Calculations on Ba3Pd2Bi3 [Cmcm] with r2SCAN+rVV10 yield an electron occupation of the 6p subshell per bismuth atom of 4.1 and an occupied Bi 6p band center relative to the Fermi level of -2.08 eV.
With HSE06 hybrid DFT, we obtain for NaPb2CeTe4 [P2/m] a calculated bandgap of 1.6 eV.
Calculations on VS [Cmcm] with r2SCAN meta-GGA yield a pressure derivative of the band gap of -24.6 meV/GPa, a calculated slope of Eg versus the natural logarithm of volume of 2.36 eV, a calculated direct-gap volume deformation potential aV of 2.12 eV, a log-log slope of magnetic moment versus volume of 0.50 and a bulk modulus of 95.7 GPa.
Calculations on Ba2YbBiO6 [R-3] with r2SCAN meta-GGA yield a largest sphere-integrated spin magnetic moment of 0.93 μB.
Calculations on CeNbO4Cl [C2/m] with r2SCAN meta-GGA yield a formation energy of -3.0 eV per atom.
With r2SCAN meta-GGA, we obtain for Sr5SiO4Br6 [C2/c] an electric field gradient (EFG) Vzz at silicon nuclei of -1.44 ×10²¹ V/m² and a (Vxx − Vyy)/Vzz at the Si site of 0.02.
With r2SCAN+U, we obtain for KBa2PuO6 [P21/c] a spontaneous magnetization of 0.066 T.
With r2SCAN meta-GGA, we obtain for Ba3SrY2Sb2O12 [R3] a CBM effective mass of 0.45 m₀.
With r2SCAN meta-GGA, we obtain for BaCuGa3 [Cmcm] an elastic constant C44 of 44.9 GPa, an elastic constant C55 of 44.1 GPa and an elastic constant C66 of 49.4 GPa.
With r2SCAN+U, we obtain for MgCoTeO6 [P-31c] a ΔE to next VB (same spin) of 0.00 eV.
Calculations on SrGaN [P4/nmm] with r2SCAN meta-GGA yield a formation energy of -0.7 eV per atom.
Calculations on Al4Pu4O11 [Pm] with r2SCAN meta-GGA yield an absolute value of the spin moment μS at the Pu site (SOC included) of 4.37 μB.